Computed values

With PBEsol, we obtain for Cd3Pt4Cu in I4/mmm a N(E) within ~0.2 eV of E_F of 0.300 states/eV per atom, a modulus of rigidity (Hill average) of 57.11 GPa, a VRH-averaged elastic modulus E of 155.0 GPa, a C11 of 231.9 GPa, a C12 of 149.9 GPa and a C13 of 160.8 GPa.
Calculations on D022 niobium trialuminide with PBEsol yield a N(E) within ~0.2 eV of E_F of 0.164 states/eV per atom, an avg. Fermi velocity v_F of 2.928 10⁵ m/s, a direction-averaged Drude plasma frequency of 1.652 eV, a Drude ħω_p (c-axis component) of 1.729 eV, a mean ρ_0 × λ over crystal directions of 74.24 10⁻¹⁶ Ω m² and an in-plane ρ_0 × λ (⊥ c) of 78.34 10⁻¹⁶ Ω m².
With LDA, we obtain for In4SSe in C2/m (+2% isotropic strain within the (001) plane) a N(E) within ~0.2 eV of E_F of 0.289 states/eV per atom.
Calculations on CuPbSeTe in Pmn2_1 with rSCAN yield a N(E) within ~0.2 eV of E_F of 0.496 states/eV per atom.
Calculations on Au4Ag2ZnCd in I4/mmm (+3% uniaxial strain along [110]) with BLYP yield a N(E) within ~0.2 eV of E_F of 0.292 states/eV per atom.
Calculations on PdNiGe in P4/nmm (under uniaxial strain of +1% in the [110] direction) with HSE06 yield a N(E) within ~0.2 eV of E_F of 0.132 states/eV per atom, an energy relative to the unstrained structure of 0.885 meV/atom and a uniaxial normal stress (compression negative) of 2.127 GPa.
With LAK, we obtain for alpha-tin in Fd-3m a N(E) within ~0.2 eV of E_F of 0.035 states/eV per atom.
With r2SCAN, we obtain for TiMoN2 in Pmmn a N(E) within ~0.2 eV of E_F of 0.181 states/eV per atom.
With LDA, we obtain for MgSc3O in Pmmm a N(E) within ~0.2 eV of E_F of 0.765 states/eV per atom.
Calculations on Cu6Al2B in Fm-3m with TM yield a N(E) within ~0.2 eV of E_F of 0.298 states/eV per atom.
Calculations on CsF2 in I4/mmm (+3.6% [110]/[001] shear strain) with r2SCAN+SOC yield a N(E) within ~0.2 eV of E_F of 0.562 states/eV per atom, an avg. Fermi velocity v_F of 4.145 10⁵ m/s, an energy relative to the unstrained structure of 0.812 meV/atom and a shear stress σ_s of 0.344 GPa.
Calculations on LaB2C2 in I4/mcm (same cell size and shape as YB2C2) with PBEsol yield a N(E) within ~0.2 eV of E_F of 0.172 states/eV per atom.
Calculations on W2O2IBr3 in P1 with optB88-vdW yield a N(E) within ~0.2 eV of E_F of 0.285 states/eV per atom.
Calculations on V4C2SSe in P-6m2 (same cell size and shape as Ti4C2SSe) with PBEsol yield a N(E) within ~0.2 eV of E_F of 0.775 states/eV per atom.
Calculations on molybdenum mononitride in P6_3/mmc (+2.4% isotropic strain within the (10-10) plane) with HISS yield a N(E) within ~0.2 eV of E_F of 0.264 states/eV per atom, an energy relative to the unstrained structure of 30.28 meV/atom and an average in-plane stress (tensile positive) of 19.95 GPa.
Calculations on Sc6Al2CN in Fm-3m (uniaxial ε_[111] = +2.4%, ε_⊥ = 0) with WC yield a N(E) within ~0.2 eV of E_F of 0.348 states/eV per atom.